Si atom jump along Si(0)–Si(2+)–O (entry 32, d(Si–Si) = 2.36 Å, θ(Si–O–Si) = 142°) in Si(001)/SiO₂ interface model A by HSE → defect formation energy relative to the atom in c-Si 3.25 eV, energy difference for the hop (final minus initial) 0.08 eV, migration barrier height ΔEm 1.28 eV